- α-FeSi2/H-terminated diamond(110): r2SCAN with HSE06 band edges (remark: this method failed its lab check) Schottky barrier Φ_n 4.81 eV, Schottky barrier Φ_p 0.49 eV